Calculated properties

A15 Mo3Ir / WC / mean density of states in a window of roughly ±0.2 eV centred on E_F 1.210 states/eV per atom
Ru3Co2 (I4/mmm), +1.2% uniaxial strain along [001] / DFT (LDA) / mean density of states in a window of roughly ±0.2 eV centred on E_F 1.273 states/eV per atom / spin polarisation near the Fermi level -8.18 % / largest on-site spin moment 0.971 μB / magnetocrystalline anisotropy K per atom (K > 0 for an easy axis) -0.016 meV atom⁻¹ / MAE density (easy axis if positive) -0.208 MJ/m³ / orbital magnetic moment μ_L of the most magnetic species 0.042 μB